According to r²SCAN, a neutral Ni-on-Sn antisite (site 2 of 2) in Ni3Ag3Sn2 (space group Pmm2) (32-atom cell, from the pure elements) has a formation energy of 1.0 eV.
According to r²SCAN, a neutral phosphorus vacancy (site 4 of 8) in AlGa6InP8 (space group P1) (32-atom cell) has a mean outward shift of the defect site's first shell of neighbours of -0.122 Å and a largest shift of a host atom of 0.326 Å.
According to DFT-LDA, Cu2ZnCdGa2S6 (space group P1) has a hole mass (harmonic mean over directions) of 0.274 m_e.
At the GGA-PBEsol level, the (010) surface of NbP2 (space group C2/m) (4.9 Å film) shows a surface energy of 2.1 J/m².